PrRhIn in P-62m, (10-10) surface | r²SCAN | E_vac − E_F 2.93 eV